Simulation summary

According to r2SCAN meta-GGA, BCa2Ir2Si2 (space group C2/m) has an elastic constant (C11) of 164 GPa, an elastic constant (C12) of 60.9 GPa, an elastic constant (C13) of 56.7 GPa, an elastic constant (C22) of 224 GPa, an elastic constant (C23) of 57.9 GPa and an elastic constant (C33) of 188 GPa.